P on Si's site with added H near the interface of HfSiO4 on Si(001), 3.2 Å into the Si from interface 1, the upper (001) face of Si against HfSiO4
functional: HSE06
remark: one site in one model; a metastable level; its depth differs with its charge; this method missed its lab check
trap energy ET − EV for the +1/0 transition, referenced to the Si valence band: 0.13 eV

O vacancy with added 2 F near the interface of SiO2 on Si(001) (model 3), in the silicon, 0.3 Å away from interface 1
functional: HSE06
remark: one site in one model; a metastable level; this method missed its lab check
trap energy ET − EV for the +2/+1 transition, referenced to the Si valence band: 0.16 eV